DFT results

At the HSE level, a calcium substitutional on hafnium neighboring a titanium substitutional on hafnium in monoclinic HfO2 [P2_1/c, #14] (charge-state-specific ground-state geometry) (remark: not checked against measurements) shows a min eig(P_ij), elastic dipole tensor, q = -2, E_F − E_VBM = 0 (positive for expansion) of -0.4 eV, an elastic dipole P_mid (intermediate eigenvalue, positive for outward expansion of the crystal), charge -2, E_F = VBM of 4.3 eV and a most positive principal value of the elastic dipole tensor for charge state -2, Fermi level pinned at the VBM (positive for an expansive defect) of 14.3 eV. According to HSE, a lithium substitutional on gallium neighboring a hydrogen interstitial defect in GaN (charge-state-specific ground-state geometry) (remark: not checked against measurements) has a min eig(P_ij), elastic dipole tensor, q = -1, E_F − E_VBM = 0 (positive for expansion) of 3.7 eV, an elastic dipole P_mid (intermediate eigenvalue, positive for outward expansion of the crystal), charge -1, E_F = VBM of 3.7 eV and a most positive principal value of the elastic dipole tensor for charge state -1, Fermi level pinned at the VBM (positive for an expansive defect) of 6.5 eV.